{"formula": "bare TiN(100)", "case": "full inhibitor layer of 2,2,6,6-tetramethyl-3,5-heptanedione (enol) (bound by Hthd → C11H19O2* + ½ H2), 1.78 nm² cell, 1.7 molecules per nm²", "xc": "r²SCAN+rVV10", "largest opening diameter after removal of the most weakly bound molecule [angstrom]": 4.3, "fractional coverage based on van der Waals radii": 0.86, "diameter of the widest gap between adsorbed molecules [angstrom]": 2.7, "mean molecular height above the surface, measured to the topmost atom [angstrom]": 5.9}
{"formula": "aminated m-HfO2(001) with 3.8 bridging NH2/nm² and 3.8 bridging OH/nm²", "case": "reaction C4H9S* + H* → BuSH at a full inhibitor layer of butanethiol (bound by BuSH + NH2* → C4H9S* + NH3; 3.8 per nm²), 1.06 nm² cell", "xc": "HSE06-D3(BJ)//r²SCAN+rVV10", "remark": "r2SCAN+rVV10 missed its lab check on layers' densities and losses; a lower path may exist; the slab has a lower form", "activation energy E_a [eV]": 1.25}